Calculated properties

1. monoclinic C4 Nb3 Sc1 Y1 in Cm, no. 8, +1.2% (001) biaxial strain: DFT-r2SCAN mean atomic volume 14 Å³/atom
2. ScHfZr6 in P-6m2: BEEF-vdW mean atomic volume 23 Å³/atom
3. Ag6PNbS8 in P-4m2: MACE-MPA-0 (machine-learned potential) mean atomic volume 32 Å³/atom
4. triclinic Ge4 P4 Ru1 in P1, no. 1, uniaxially strained by -2.25% along [100]: DFT-r2SCAN mean atomic volume 18 Å³/atom